## reaction Ru(C6H6)(tmm)* → Ru(cyclo[CCHCHCHCHCH])(tmm)* + H* on Ru(0001) precovered with 7.5 NH per nm², 1.59 nm² cell, tmm: trimethylenemethane
harmonic transition-state theory on rev-vdW-DF2 results
remark: this method missed its lab check on clean surfaces' barriers; the layer has a lower arrangement that the search missed; the barrier may be too high, as the path starts above the reactants' lowest state; any barrier to entering the layer is left out; may be too fast, as any rise to the separated fragments isn't counted
log10(sr) at 300 °C, with sr the reactive sticking coefficient without blocking by the layer: -0.8